DFT results

| compound | space group | method | remark | mixing energy relative to Zn2As2O7 and Cd2As2O7 in the P-1 structure [meV/atom] |
|---|---|---|---|---|
| ordered Zn1.5Cd0.5As2O7 | No. 1 | r2SCAN0 | doubtful: it includes the strain energy of another functional's geometry | 4.041 |